Computed values

Task: estimate the r2SCAN+rVV10 result for Sb2CuTe4 in P3m1.
Answer: ρ 6.444 g/cm³, average nearest-neighbor distance 2.799 Å, a-axis length 4.033 Å, unit-cell parameter c 14.95 Å and mean bond length between the Cu site and its 4 nearest neighbours 2.537 Å

Q: What does DFT-HSE06 give for SnMgCl6 in R-3?
A: The ρ is 3.061 g/cm³, the average nearest-neighbor distance is 2.461 Å, the a-axis length is 6.275 Å, the unit-cell parameter c is 16.98 Å and the mean bond length between the Cl site and its 2 nearest neighbours is 2.490 Å.